DFT results

PET-OMAD-S (machine-learned potential) gives Na$_2$BeGeSb$_2$ (P3m1, No. 156) a G$_{Hill}$ of 17.54 GPa, a Young's modulus (Voigt–Reuss–Hill average) of 44.44 GPa, an elastic stiffness c11 of 85.85 GPa, an elastic stiffness c12 of 20.64 GPa, an elastic stiffness c13 of 14.06 GPa and an elastic stiffness c33 of 38.90 GPa.